Computed values

formula, system, functional, remark, "O 1s binding energy shift in the initial-state approximation, relative to the O mean in the pristine film [eV]", "ΔEB(O 1s, initial state) with respect to the same site in the defect-free cell [eV]"
amorphous ternary oxide containing gallium and zinc in a mole ratio of 1 to 2, "O atom (bonded to 1 Ga and 3 Zn; 3.16 Å from the defect) at an O vacancy holding two H (charge 0; as two H on metals; the missing O was bonded to 4 Zn; nearest metals Zn at 1.6 Å, Zn at 1.8 Å, Zn at 2.3 Å, Zn at 2.6 Å and Zn at 3.4 Å)", r2SCAN meta-GGA, not checked against measurements; a learned potential made the glass; with the core hole its sign may differ, 0.24, -0.20
amorphous ternary oxide containing indium and gallium in a mole ratio of 2 to 1, "O atom (neighbours In at 2.09 Å (which has 5 O), In at 2.10 Å (5 O), In at 2.23 Å (6 O); 2.7 Å from the defect) at an O vacancy holding one H (charge +1; as H on metal; the missing O was bonded to 2 In and 1 Ga; nearest metals Ga at 2.0 Å, In at 2.1 Å, In at 2.2 Å, In at 3.4 Å and In at 3.6 Å)", r2SCAN meta-GGA, "not checked against measurements; a learned potential made the glass; includes a lasting rearrangement of the glass; without the cell's charged background, about 0.2 eV higher per unit of positive charge; with the core hole its sign may differ", -0.10, -0.69
amorphous Ga-Zn oxide (Ga:Zn = 1:1), "O atom (bonded to 1 Ga and 2 Zn; 2.93 Å from the defect) at an O vacancy holding two H (charge +2; as one H on metal and a hydroxyl; the missing O was bonded to 1 Ga and 2 Zn; nearest metals Ga at 1.7 Å, Zn at 2.1 Å, Zn at 2.1 Å, Zn at 2.9 Å and Zn at 3.8 Å)", r2SCAN meta-GGA, "not checked against measurements; a learned potential made the glass; without the cell's charged background, about 0.2 eV higher per unit of positive charge; with the core hole its sign may differ", -0.14, 0.18
"amorphous mixed oxide of indium, gallium and zinc in the atomic proportions 5:1:6", "O atom (bonded to 2 In and 2 Zn; 2.97 Å from the defect) at an O vacancy holding two H (charge +2; as one H on metal and a hydroxyl; the missing O was bonded to 4 Zn; nearest metals Zn at 1.9 Å, Zn at 1.9 Å, Zn at 2.0 Å, Zn at 2.0 Å and Ga at 3.6 Å)", r2SCAN meta-GGA, "not checked against measurements; a learned potential made the glass; without the cell's charged background, about 0.2 eV higher per unit of positive charge; with the core hole its sign may differ", 0.20, -0.01
Ga2O3 in the amorphous phase, "O atom (bonded to 3 Ga; 2.57 Å from the defect) at interstitial H (charge +1; as a hydroxyl; nearest metals Ga at 2.5 Å, Ga at 2.5 Å, Ga at 2.6 Å, Ga at 2.8 Å and Ga at 2.8 Å)", r2SCAN meta-GGA, "not checked against measurements; a learned potential made the glass; without the cell's charged background, about 0.2 eV higher per unit of positive charge; with the core hole its sign may differ", 0.17, 0.08
amorphous In-Ga-Zn oxide (In:Ga:Zn = 3:2:1), "O atom (bonded to 3 In and 1 Zn; 3.13 Å from the defect) at interstitial H (charge +1; as a hydroxyl; nearest metals Ga at 2.3 Å, Zn at 2.5 Å, Ga at 2.7 Å, In at 2.7 Å and Ga at 3.0 Å)", r2SCAN meta-GGA, "not checked against measurements; a learned potential made the glass; without the cell's charged background, about 0.2 eV higher per unit of positive charge; with the core hole its sign may differ", 0.50, 0.11
amorphous In-Ga oxide (In:Ga = 1:5), "O atom (bonded to 1 In and 3 Ga; to 1 In and 2 Ga without the defect; 3.67 Å from the defect) at interstitial H (charge -1; as a hydroxyl; nearest metals Ga at 2.6 Å, In at 2.7 Å, Ga at 2.8 Å, Ga at 3.1 Å and Ga at 3.2 Å)", r2SCAN meta-GGA, "not checked against measurements; a learned potential made the glass; metals trap two of the electrons, and in HSE06 such forms are almost never as stable as charge +1; includes a lasting rearrangement of the glass; without the cell's charged background, about 0.2 eV higher per unit of positive charge; with the core hole its sign may differ", 0.14, 0.19
"amorphous mixed oxide of indium, gallium and zinc in the atomic proportions 3:1:1", "O atom (bonded to 3 In and 1 Ga; 3.84 Å from the defect) at interstitial H (charge -1; as H on metal; nearest metals Zn at 1.9 Å, In at 1.9 Å, In at 2.1 Å, In at 3.1 Å and In at 3.2 Å)", r2SCAN meta-GGA, "not checked against measurements; a learned potential made the glass; usually not the lowest form at this charge; includes a lasting rearrangement of the glass; without the cell's charged background, about 0.2 eV higher per unit of positive charge; with the core hole its sign may differ", -0.12, 0.08
amorphous ternary oxide containing indium and zinc in a mole ratio of 2 to 1, "O atom (bonded to 3 In; 2.77 Å from the defect) at an O vacancy holding two H (charge 0; as two H on metals; the missing O was bonded to 3 In and 1 Zn; nearest metals In at 2.0 Å, In at 2.1 Å, In at 2.4 Å, Zn at 2.7 Å and In at 3.3 Å)", r2SCAN meta-GGA, not checked against measurements; a learned potential made the glass; with the core hole its sign may differ, -0.17, -0.07
amorphous In-Zn oxide (In:Zn = 1:5), "O atom (bonded to 4 Zn; 2.79 Å from the defect) at an O vacancy holding one H (charge -1; as H on metal; the missing O was bonded to 4 Zn; nearest metals Zn at 1.9 Å, Zn at 1.9 Å, Zn at 2.0 Å, Zn at 2.5 Å and In at 3.0 Å)", r2SCAN meta-GGA, "not checked against measurements; a learned potential made the glass; it may ionize in a larger cell; metals trap two of the electrons, and in HSE06 such forms are almost never as stable as charge +1; without the cell's charged background, about 0.2 eV higher per unit of positive charge; with the core hole its sign may differ", 0.28, -0.01
amorphous ternary oxide containing gallium and zinc in a mole ratio of 5 to 1, "O atom (bonded to 2 Ga and 1 Zn; 3.62 Å from the defect) at an O vacancy (charge +2; the missing O was bonded to 3 Ga; nearest metals Ga at 2.6 Å, Ga at 2.7 Å, Ga at 2.8 Å, Ga at 3.0 Å and Ga at 3.4 Å)", r2SCAN meta-GGA, "not checked against measurements; a learned potential made the glass; without the cell's charged background, about 0.2 eV higher per unit of positive charge; with the core hole its sign may differ", -0.05, 0.05
amorphous In-Zn oxide (In:Zn = 1:2), "O atom (bonded to 1 In and 3 Zn; 3.77 Å from the defect) at interstitial H (charge -1; as a hydroxyl; nearest metals Zn at 2.5 Å, In at 2.8 Å, Zn at 2.9 Å, Zn at 3.1 Å and In at 3.1 Å)", r2SCAN meta-GGA, "not checked against measurements; a learned potential made the glass; it may ionize in a larger cell; metals trap two of the electrons, and in HSE06 such forms are almost never as stable as charge +1; without the cell's charged background, about 0.2 eV higher per unit of positive charge; with the core hole its sign may differ", 0.12, 0.18